Calculated properties

CaLa₂CoNi intermetallic (space group Pm, #6) by PBEsol => volume 24.9 Å³/atom
La₂CoSn intermetallic (space group R3m, #160), (11-20) in-plane biaxial strain of +0.8% by r²SCAN => volume 25.8 Å³/atom
Ga₄Ge₄Te₃S (space group Pm, #6) by LDA => volume 25.9 Å³/atom
Y₂NiAg intermetallic (space group Amm2, #38) by PBEsol => volume 21.6 Å³/atom